Simulation summary

When the (010) surface of Sb2Te3 (Immm) (12.5 Å film) is calculated with DFT (LDA) (remark: doubtful), the D(E) averaged from about 0.2 eV below to about 0.2 eV above EF is 0.494 states/eV per atom.
When AuCuSb₂ (No. 164) is calculated with DFT-PBE, the D(E) averaged from about 0.2 eV below to about 0.2 eV above EF is 0.438 states/eV per atom and the mean Fermi speed is 7.974 10⁵ m/s.